Calculated properties

[r2SCAN] amorphous InGaZnO4 generated with a cooling rate of 3 K/ps, O atom (bonded to 1 Ga and 3 Zn; to 2 Ga and 2 Zn without the defect; 2.49 Å from the defect) at an O vacancy holding one H (charge -1; as H on metal; the missing O was bonded to 2 Ga and 2 Zn; nearest metals Zn at 1.3 Å, Zn at 1.6 Å, Ga at 2.3 Å, In at 2.8 Å and Ga at 3.2 Å) (remark: not checked against measurements; a learned potential made the glass; it may ionize in a larger cell; metals trap two of the electrons, and in HSE06 such forms are almost never as stable as charge +1; without the cell's charged background, about 0.2 eV higher per unit of positive charge; with the core hole its sign may differ): O 1s XPS binding energy shift (initial-state approximation) referenced to the mean of all O sites in the defect-free film = -0.19 eV, O 1s binding energy shift in the initial-state approximation, relative to the same atom without the defect = -0.34 eV
[rev-vdW-DF2] CH3NH adsorbed on the Si-terminated CoSi2(111) surface: minimum adsorbate–surface N–Si distance = 1.80 Å, minimum adsorbate–surface N–Co distance = 2.09 Å, d(C–H) in the adsorbate = 1.10 Å, d(C–N) in the adsorbate = 1.47 Å, d(N–H) in the adsorbate = 1.03 Å
[HSE06] trigonal Te, C substitutional (remark: an unsure finite-size correction; a charge may not be stable; spin-orbit coupling matters here, and is left out; this method missed its lab check): acceptor ionization energy (−/0) = 0.23 eV, (−/0) level's depth below the conduction band minimum = 0.49 eV, (2−/−) level relative to the valence band maximum = 0.35 eV, (2−/−) level's depth below the conduction band minimum = 0.37 eV
[r2SCAN+rVV10] (111)-oriented polar orthorhombic Hf0.5Zr0.5O2 (space group Pca2_1) between short-circuited (0001)-oriented ruthenium electrodes, film thickness 6 cation planes, ordered cation arrangement, misfit strain taken up by hcp Ru, sharp interfaces, no domain walls, P measured from cubic fluorite, O-rich upper interface (+1/2 per outermost cation), P toward the upper interface (remark: not checked against measurements): polarisation perpendicular to the film for its central atomic structure at E = 0, relative to Fm-3m fluorite = 38.8 μC/cm2, mid-film electric displacement = 40.6 μC/cm2, mid-film strain along the film normal, referenced to bulk with identical in-plane lattice constants = -0.1 %, bulk value of the average out-of-plane cation–anion polar shift = 0.17 Å
[harmonic transition-state theory on RPBE//rev-vdW-DF2] reaction Rh(cod)* + O* → Rh* + cyclo[CH(O)CH2CH2CHCHCH2CH2CH]* on Rh(211), cod: 1,5-cyclooctadiene (remark: the saddle has no imaginary mode on a rigid slab; the saddle is only one stage's, and another may be higher; DFT didn't follow the whole path): log10 k_fwd (s⁻¹ per site, unit coverages) at 200 °C = -20.4, log10 k_fwd (s⁻¹ per site, unit coverages) at 300 °C = -15.0, log10 k_fwd (s⁻¹ per site, unit coverages) at 400 °C = -11.1, common logarithm of the rate constant of the back reaction in s⁻¹ per site, at 300 °C and unit coverages = -3.4
[LDA + Landauer transport] Co impurity at the hcp Ru (10-11)[1-210] symmetric tilt GB, on Ru sites, solute coverage 7.6 atoms/nm² (remark: the same calculation in r2SCAN missed its lab check on pure metals' clean boundaries; the functionals differ widely on the added resistance; what a magnetic solute adds depends strongly on the functional; the functionals differ on the solute's moment; may not be converged; its magnetic state is unsure): increase in resistance-area product over the clean boundary = 0.026 fΩ m², areal resistance = 0.308 fΩ m², average electron reflection coefficient = 33.4 %, ballistic Landauer conductance per unit area = 1.082 ×10¹⁵ S/m²
[r2SCAN on r2SCAN+rVV10 geometries] clean RuAl(110), C atom (bonded to 3 H and C) of intact adsorbed Pt(MeCp)Me3, coverage 1.00 × 10¹⁴ cm⁻² (remark: partly dissociated, with a bond stretched by over 18%; at best metastable, as a reacted form is lower): Bader effective charge of carbon in the ground state = -0.03 e, final-state Bader charge of C, including the core-hole charge = -1.11 e, adsorbate Bader electron gain in the core-hole state (overstates charge transfer) = 0.64
[HSE06 on r2SCAN+rVV10 geometries] Ca-doped wurtzite GaN with 12.5% cation substitution and compensating N vacancies on 4.17% of N sites, unstressed, one Ga42Ca6N46 SQS, +P to −P along the lowest unconstrained path located, 48 f.u. switched (remark: not checked against measurements): energy barrier for polarization reversal = 66.8 meV per formula unit
[CCSD(T)//ωB97X-D3(BJ)] the gas-phase ion-pair formation e⁻ + MeCN → CN⁻ + CH3⁺ + e⁻, parent molecule: acetonitrile (remark: not checked against measurements): thermochemical reaction threshold ΔE(0 K) = 11.16 eV
[PBEsol] interstitial N segregated to the RuAl(110)/WC-structured TaN(0001) interface with Ta termination of the TaN, 1 solute per 1.51 nm², 6:10 surface unit cell match, twist angle 24.7°, TaN strain 1.6% and -0.5% (remark: not checked against measurements; an idealized interface, with no sites tried inside the TaN): E_seg,min (bulk interstitial reference in RuAl, negative = bound) = -1.63 eV
[HSE06 at r2SCAN's lattice] cubic diamond (C), O substitutional complexed with a Mg substitutional, charge -1, Cs symmetry, atom: the defect's O, with 2 C and 1 Mg as neighbours: highest single-atom vibrational wavenumber with all other atoms frozen = 895 cm⁻¹
[r2SCAN+rVV10//rev-vdW-DF2] dissociation of adsorbed N2H4 into 2 adsorbed NH2 on Mo(110) at an O precoverage of 8.0 nm⁻², surface cell area 1.12 nm² (remark: the same calculation in rev-vdW-DF2 missed its lab check on clean surfaces' barriers; any barrier to entering the layer is left out): transition-state energy referenced to the vapour-phase reactant = -1.23 eV
[transition-state theory on r2SCAN+rVV10] Cu(111) (clean surface), reaction HfCl4 → HfCl3* + Cl* at a full inhibitor layer of butyl(dimethylamino)dimethylsilane (bound by SiMe2(nBu)(NMe2) → SiC8H20N* + ½ H2; 1.3 per nm²), A = 1.48 nm², P = 10 Pa (remark: not checked against measurements; from a constrained structure, not a true saddle; the top may be a constrained point on the way into the layer; with estimated vibrations): Arrhenius activation energy referenced to the adsorbed state at 250 °C = 0.03 eV, log10 A (s⁻¹), reaction from the adsorbed state, 250 °C = 12.1, log10 of the rate constant from the adsorbed state in s⁻¹ at 250 °C = 11.7, log kb (base 10, backward reaction, s⁻¹) at 250 °C = 7.3, log10(forward TOF / s⁻¹) at 250 °C, without the back reaction = 3.6
[PBEsol on r2SCAN+rVV10 geometries] shorted thin-film capacitor of wurtzite-structured Al0.67Sc0.33N(0001) with V-terminated VN(111) as top and bottom electrodes, ferroelectric: 8 cation layers, single domain, ordering: zigzag minority-cation chains, electrodes: rock-salt VN strained to the ferroelectric, interfaces: abrupt (remark: the same calculation in r2SCAN+rVV10 missed its lab check; an electrode reconstructed; includes any change in the interface's bonding): switching-induced shift of the electron injection barrier (P away from minus toward the electrode) = -0.70 eV
[LDA] Al,Ta-codoped polar orthorhombic ZrO2 (Pca2₁) with 6.25% Al and 6.25% Ta on the cation sites, (001) thin film under -2% biaxial strain, one quasirandom Zr28Al2Ta2O64 supercell (remark: not checked against measurements): cell length a = 5.103 Å, b-axis lattice constant = 4.877 Å, lattice parameter c = 5.076 Å
[HSE06 ΔSCF on r2SCAN geometries] amorphous mixed oxide of indium, gallium and zinc in the atomic proportions 3:1:2, In atom (with a share of the trapped electrons; neighbours O at 2.27, 2.33 and 2.35 Å; nearest metal Zn at 3.32 Å; 1.66 Å from the defect) at an O vacancy (charge 0; the missing O was bonded to 2 In and 1 Ga; nearest metals In at 1.7 Å, In at 2.3 Å, Ga at 2.4 Å, Ga at 3.1 Å and Zn at 3.5 Å) (remark: not checked against measurements; a learned potential made the glass; it may ionize in a larger cell): In 3d BE shift vs. mean In BE of the defect-free film = -0.56 eV
[r2SCAN with HSE06 band edges + a polaron self-interaction correction] ordered Hf0.5Zr0.5O2 (Cmmm), Si at the Zr position (remark: the host's gap may be too narrow; the carriers probably lie mostly on the host's atoms): (0/+) level relative to the valence band maximum = 0.99 eV, donor ionization energy (0/+) = 4.30 eV
[PBEsol] H-terminated Si(110) (apart from the reaction site), band of the symmetric Si-H stretch of SiH3 bonded to Si (one mode per cell) at the reacting site before the step Si2H5* → SiH* + SiH4(g) (at two bonded surface atoms (Si-Si2H5 and Si-H)), cell area 1.3 nm² (remark: not checked against measurements; rough, from few k-points): integrated IR absorption intensity per cell, summed over both in-plane polarisations = 21 km/mol
[DD-RSH-CAM] c-BAs, Mg at the B position (remark: a further charge may be stable; this method missed its lab check): maximum stable charge state = 0.00 e, lowest value of q among the stable charge states = -1 e
[LAK on r2SCAN geometries] amorphous oxide of In and Zn in the atomic ratio 1:1, In atom (neighbours O at 2.00, 2.11, 2.20 and 2.23 Å; H at 1.84 Å; nearest metal Zn at 3.17 Å; 1.84 Å from the defect) at an O vacancy holding two H (charge +2; as one H on metal and a hydroxyl; the missing O was bonded to 4 In; nearest metals In at 1.9 Å, In at 2.2 Å, In at 2.3 Å, In at 2.3 Å and Zn at 3.5 Å) (remark: such values missed their lab check, which had only other elements; a learned potential made the glass): ¹¹⁵In NQCC (C_Q) = -192 MHz, asymmetry ηQ of the quadrupole coupling tensor = 0.33
[ωB97M-V//r2SCAN+rVV10] Si3N4(0001) (β phase) covered by NH2 at 6.0 per nm² and NH at 6.0 per nm², etch step (*N)2SiF2 + H2(g) → (*N)SiHF2 + *NH (H2 breaking the Si-N back bond; once the site has reacted with 1 HF; the site also has a dative bond to *NH2), 1.50 nm² surface cell (remark: r2SCAN+rVV10 missed its lab check on barriers): ΔE‡ relative to the adsorbed state = 1.88 eV, ΔETS (relative to the separated reactants) = 1.78 eV
[ωB97M-V/SMD//B3LYP-D4] hydrolytic Si–O cleavage facilitated by aqueous F⁻ in a SiF3-OSi(OH)3 cluster representing SiO2, 3 additional explicit H₂O, etchant at 1 mol L⁻¹, associative reaction path (remark: this method missed its lab check; the vibrations don't confirm a saddle): ΔE(TS2, Si–O cleavage + H transfer) vs. separated reactants = -61.6 kJ mol⁻¹
[HSE06] two-Si-backed N dangling-bond trap near Si3N4 on polar-face GaN, depth 3.3 Å in a-Si3N4 from interface 1 with the Ga face (0001) of GaN (remark: one site in one model; shallow levels aren't counted; the defect moves or rebonds away from this site): q(EF = E_VBM), GaN = 1 e, equilibrium charge state with EF at the conduction band edge of GaN = -1 e
[transition-state theory on optB88-vdW//r2SCAN+rVV10] clean TiN(100), MoO2Cl2 adsorbed on a full inhibitor layer of CF3COOH (bound by CF3COOH → C2O2F3* + ½ H2; 5.6 per nm²), A = 1.78 nm², P = 10 Pa (remark: not checked against measurements; with estimated vibrations): log10 of the equilibrium fractional coverage of the molecular (non-dissociated) precursor state at 400 °C, ignoring its reactions = -10.7